Calculated properties

| compound | symmetry | system | method | remark | volume [Å³ per atom] |
|---|---|---|---|---|---|
| Ni3In | P63/mmc | at 8 GPa | HSE06 | doubtful | 12 |
| Ga7PAs2Sb4 | R3m, No. 160 | - | r2SCAN | - | 26 |